According to CCSD(T) with measured sublimation enthalpies, the reaction Ir(acac)(CO)2(g) + B2H6(g) → Ir(s) + 3/2 C2H4(g) + 4 CO(g) + 1/2 H2(g) + 2 BH3(g) (acac: acetylacetonate) has a reaction enthalpy at 298 K of 4.87 eV.
At the ωB97M-V with measured sublimation enthalpies and rev-vdW-DF2's formation energy of the solid level, the reaction of gaseous TiBr<sub>4</sub> with 2 SiH<sub>3</sub>Cl(g) to give solid TiSi<sub>2</sub>, 4 HBr(g) and 2 HCl(g) (remark: this method missed its lab check) shows a reaction enthalpy at 298 K of 3.13 eV.